formula & system & functional & remark & work function of the uncoated surface [eV] \\
\hline
bare Ir(111) & ordered monolayer of the alcohol C12H26O (R-OH → RO* + ½ H2, R = dodecyl), 5.24 molecules per nm², 1 per cell & optB88-vdW on rev-vdW-DF2 geometries & not checked against measurements; noisy by about 0.05 eV & 5.77 \\
clean Ta(110) & ordered monolayer of C6H6O (R-OH → RO* + ½ H2, R = phenyl), 3.72 molecules/nm², 2 per cell & rev-vdW-DF2 & not checked against measurements & 5.02 \\
bare Au(111) & ordered monolayer of the thiol C11H22S (R-SH → RS* + ½ H2, R = undec-10-enyl), 4.58 molecules per nm², 1 per cell & r2SCAN+rVV10 on rev-vdW-DF2 geometries & not checked against measurements; without the herringbone reconstruction & 5.25 \\
clean Al(111) & ordered monolayer of the alcohol C4H10O (R-OH → RO* + ½ H2, R = butyl), 4.84 molecules/nm², 1 per cell & optB88-vdW on rev-vdW-DF2 geometries & not checked against measurements; noisy by about 0.05 eV & 4.26 \\